DFT results

Within HSE, PdPtGe2 (Pmn21) (+1.5% equibiaxial strain in (001)) is found to have a density of states within about 0.2 eV of the Fermi level of 0.230 states/eV per atom, an energy relative to the unstrained cell of 4.919 meV/atom and a mean in-plane stress, positive in tension of 3.089 GPa.
YPt2Ge2 (P4/nmm) was studied in r²SCAN, where its density of states within about 0.2 eV of the Fermi level equals 0.521 states/eV per atom.
Within DFT-LDA, CoIrHfSc (F-43m) (+1% equibiaxial strain in (110)) is found to have a density of states within about 0.2 eV of the Fermi level of 0.757 states/eV per atom, a mean Fermi velocity of 3.783 10⁵ m/s, a spin polarisation near the Fermi level of -7.80 %, a largest spin moment on one atom of 0.369 μB, an energy relative to the unstrained cell of 2.197 meV/atom and a mean in-plane stress, positive in tension of 2.371 GPa.
MgCu3 (Pm-3m) was studied in r²SCAN, where its density of states within about 0.2 eV of the Fermi level equals 0.296 states/eV per atom, its shear modulus (Hill average) equals 47.16 GPa, its Young's modulus (Hill average) equals 124.1 GPa, its elastic constant C11 equals 143.8 GPa, its elastic constant C12 equals 96.13 GPa and its elastic constant C44 equals 74.23 GPa.